DFT results

formula	space group	system	theory	remark	result
Hf4SiN3	P63/mmc	neutral He interstitial, 64-atom cell	OFR2	-	D(E) averaged from about 0.4 eV below to about 0.4 eV above EF 0.352 states/eV per atom
Ti3NbGe5Si3	P2	neutral Nb on the Ge site (next to 8 Ge, 2 Nb, 1 Si and 3 Ti), 36-site supercell	WC	-	D(E) averaged from about 0.4 eV below to about 0.4 eV above EF 0.390 states/eV per atom
Y4IrTe3	Cmmm	neutral Y-on-Te antisite (site 1 of 2), 32-atom cell	PBEsol	-	D(E) averaged from about 0.4 eV below to about 0.4 eV above EF 0.704 states/eV per atom
TaCu2Al	P4/mmm	neutral Al on the Cu site, 32-site supercell	HSE06	-	D(E) averaged from about 0.4 eV below to about 0.4 eV above EF 0.336 states/eV per atom
In3GaTe3Se	P1	-	LDA	-	D(E) averaged from about 0.4 eV below to about 0.4 eV above EF 0.409 states/eV per atom
ZrPt2Se4Te2	P3m1	Ta on the Zr site, on 1 of 4 sublattice sites	r2SCAN+D3(BJ)	-	D(E) averaged from about 0.4 eV below to about 0.4 eV above EF 0.277 states/eV per atom
VFe4Au	F-43m	Ta substituting for V, 1 in 4	LDA	doubtful	D(E) averaged from about 0.4 eV below to about 0.4 eV above EF 0.828 states/eV per atom; DOS spin polarization near EF -10.31 %; cell spin magnetic moment 23.32 μ_B; max. atomic spin moment ms 1.683 μ_B
GaAl6P3As4	P-1	neutral Al monovacancy (next to 3 As and 3 P), 28-site supercell	PBEsol	-	D(E) averaged from about 0.4 eV below to about 0.4 eV above EF 0.416 states/eV per atom
Ca2Zn3Ga4Si	C222	Sn on the Ga site (site 3 of 3), on 1 of 12 sublattice sites	HISS	-	D(E) averaged from about 0.4 eV below to about 0.4 eV above EF 0.203 states/eV per atom
Ni5GaSe8	I-4m2	-	AM05	-	D(E) averaged from about 0.4 eV below to about 0.4 eV above EF 0.636 states/eV per atom
LaZrAs	P4/nmm	neutral As monovacancy, 24-site supercell	PBEsol	-	D(E) averaged from about 0.4 eV below to about 0.4 eV above EF 1.030 states/eV per atom
YZrZn	Cmcm	neutral Ar interstitial, 36-site supercell	HSE06	-	D(E) averaged from about 0.4 eV below to about 0.4 eV above EF 0.550 states/eV per atom
HfNbN2	P-6m2	C on the N site (next to 3 Hf and 3 Nb), on 1 of 24 sublattice sites	HSE06	-	D(E) averaged from about 0.4 eV below to about 0.4 eV above EF 0.222 states/eV per atom
Y6Al2N	Fm-3m	-	MS-PBEl	-	D(E) averaged from about 0.4 eV below to about 0.4 eV above EF 0.750 states/eV per atom
MgHfNiCu	F-43m	-	mBEEF	-	D(E) averaged from about 0.4 eV below to about 0.4 eV above EF 0.639 states/eV per atom
Ba2CaYTe4	P2/m	-	rMS-RPBEl	-	D(E) averaged from about 0.4 eV below to about 0.4 eV above EF 0.312 states/eV per atom